First-principles data

HSE06+BSE predicts that B3InN4 (P-43m, #215) (+1% biaxial strain parallel to (111)) has a refractive index at λ = 589 nm from the Bethe–Salpeter equation of 2.399.